Calculated properties

With DFT-r2SCAN, we obtain for S₂TeY₄ (Cmcm) a ΔEf of -1.71 eV/atom. With r2SCAN+D4, we obtain for CIY (C2/m) a magnetic moment per atom of 0.00 Bohr magnetons per atom. Calculations on AlNbNi (Amm2) with DFT-r2SCAN (remark: the magnetic order is undecided) yield a largest atom-resolved magnetic moment of 0.45 μ_B, a saturation magnetic polarisation Js of 0.18 T, a magnitude of the spin polarization at the Fermi level of 0.00 % and a ferromagnetic stabilization energy relative to the lowest competing magnetic order of 0.0 meV per magnetic atom. With the study of adsorption in HSE06+D4 (starting from r2SCAN's structures), we obtain for the (001) surface plane of AlCdSSb (I2₁2₁2₁) (slab: large) a hydrogen adsorption energy E_ads at the HSE06-D4 level of 0.72 eV.